DFT results

r²SCAN+rVV10 gives a short-circuited Mo(110)/wurtzite Al0.67Sc0.33N(0001)/Mo(110) capacitor (8 cation planes thick, ordered alloy with zigzag chains of the rarer cation, bcc Mo strained to fit the film, single domain, with Si in place of all the outermost cations at its top interface, polarized away from the top interface, at the interface that the polarization points away from) (remark: not checked against measurements; an interface reacted; the film reconstructed here) an areal density of N(film)–Mo(electrode) contacts of 12.1 per nm², a minimum distance between N in the film and Mo in the electrode of 2.15 Å, a ⟨d⟩ of N(film)–Mo(electrode) contacts of 2.33 Å, an areal density of Si(film)–Mo(electrode) contacts of 15.7 per nm², a minimum distance between Si in the film and Mo in the electrode of 2.37 Å and a ⟨d⟩ of Si(film)–Mo(electrode) contacts of 2.74 Å.